* V8Ga4BC3 (space group R3m): MS-B86bl (remark: doubtful: it includes the strain energy of another functional's geometry) energy of mixing from V2GaC and V2GaB in the R3m structure -5.693 meV/atom